r2SCAN gives Al2In2NP3 [P3m1] a calculated bandgap energy of 0.00 eV.
rev-vdW-DF2 gives Pt2TiSSe5 [P3m1] a DOS within ~0.2 eV of EF of 0.229 states/eV per atom.
r²SCAN+SOC predicts that Sc4CSb2 [I4/mmm] has a formation energy from the elements of -1.03 eV/atom.
WC predicts that Rb2KAs [P63/mmc] (-0.5% biaxial strain in the (0001) plane) has a DOS within ~0.2 eV of EF of 0.564 states/eV per atom.
rVV10 gives C8H14O4 [P1] (under an applied pressure of 0.5 GPa) a unit cell dimension a of 5.536 Å, a lattice parameter b of 6.024 Å, a c-axis length of 6.485 Å, a D_calc of 1.421 g/cm3, a mean NN distance of 1.104 Å and a shortest C nearest-neighbour distance of 1.097 Å.
PBEsol gives Zn3Cd2S3Se2 [R3m] a softest optical mode frequency at q = 0 (negative if unstable) of 28.80 cm^-1.
PBEsol predicts that MnAu9Cu2 [P4/mmm] (at 5 GPa) has a magnetic moment per atom of 0.36 μB/atom.
r2SCAN gives ZnCdSSe [P63mc] a cell volume per atom of 24.1 Å³ per atom.